{"formula": "monoclinic SbO5As", "sg": "C2/c", "xc": "perturbation theory for the dielectric response (r²SCAN)", "high-frequency dielectric constant ε_∞ used in the polaron model": 3.35}
{"formula": "tetragonal phosphoryl nitride", "sg": "I-4m2", "xc": "r²SCAN", "high-frequency dielectric constant ε_∞ used in the polaron model": 2.87, "zero-frequency permittivity ε(0) used in polaron modelling": 5.7, "mode-averaged longitudinal polar-optical phonon energy [meV]": 117}
{"formula": "orthorhombic ordered Sr0.25Ca0.75O", "sg": "Cmmm", "xc": "perturbation theory for the dielectric response (r²SCAN)", "high-frequency dielectric constant ε_∞ used in the polaron model": 3.54}